bare bixbyite In2O3(111), Si atom (bonded to N and 3 C) of intact adsorbed SiMe3(NMe2), coverage 0.56 per nm² by r²SCAN ΔSCF on r²SCAN+rVV10 geometries (remark: not checked against measurements) => ΔBE(Si 2p3/2) vs. Si bonded to N and 3 C in Me3SiNMe2(g) 0.44 eV, Si 2p3/2 CLS, initial-state component, relative to Si bonded to N and 3 C in Me3SiNMe2(g) 1.52 eV, screening contribution to the Si 2p3/2 CLS with respect to Si bonded to N and 3 C in SiMe3(NMe2)(g) -1.08 eV
alpha-quartz GeO2 (space group P3121), Cu on Ge's site by DD-RSH-CAM => d_min(Cu–O), q = -2 1.91 Å, copper displacement from the lattice site in the -2 charge state 0.11 Å
wurtzite GaN (space group P63mc), Ge on Ga's site next to interstitial N, charge +1, spin 1/2, about C1 symmetry, nucleus: Ga with 4 N at 1.90 to 1.93 Å, 1.9 Å from the atom with the most spin by DFT-HSE06 (remark: the isotropic part lacks core polarization) => ⁶⁹Ga A-tensor eigenvalue of least magnitude -4.12 MHz, middle principal value of A(⁶⁹Ga) by magnitude -5.76 MHz, gallium-69 hyperfine parameter along the principal axis of strongest coupling 21.4 MHz
gaseous TiCl4(NH3), name: amminetetrachlorotitanium by CCSD(T)//ωB97X-D3(BJ) (remark: not checked against measurements) => IP_vert 10.89 eV, ionization energy (adiabatic) 9.92 eV
gas-phase abstraction MoCp2Cl2 + SiH3 → MoCp2Cl + SiH3Cl by PW6B95-D3(BJ)//ωB97X-D3(BJ) (remark: the same calculation in ωB97M-V missed its lab check on transition metals' reaction enthalpies) => H(products) − H(reactants) at 298 K -166.5 kJ mol⁻¹
Zn4SeS3 (space group P-43m, #215), Bi_Se defect, alloy with an ordered atomic arrangement by DD-RSH-CAM (remark: this method missed its lab check on levels) => free-to-bound emission linewidth at room temperature (hole capture in charge state -1) 0.39 eV
HfZrO4 (space group Pc, #7), Y_Zr defect, polar o-phase, alternating Hf and Zr (001) layers, charge state +1, total spin S = 1, near-C1 point symmetry by DD-PBE0 on HSE06 geometries (remark: a lower, rearranged state exists) => sum of Hf atomic spin populations -0.04 electrons, sum of O atomic spin populations 2.07 electrons, sum of Y atomic spin populations -0.01 electrons, sum of Zr atomic spin populations -0.03 electrons
α-cristobalite SiO2(101) with 4.9 single silanols per nm², band of the bend of OH bonded to Si (the higher in wavenumber of 2 such; one mode per cell) at the reacting site after the step O-H* + Hf(OMe)4 → O-Hf(OMe)3* + MeOH, 1.6 nm² cell by DFT-PBEsol (remark: not checked against measurements; the product may have lower forms; rough, from few k-points) => I_IR per cell (in-plane, x + y) 13 km/mol